1. monoclinic Fr3Cu2Cl8 (C2/m): r²SCAN+rVV10 calculated band gap with SOC 0.00 eV
2. tetragonal YScO2S (P4mm): r2SCAN ΔEf -3.39 eV per atom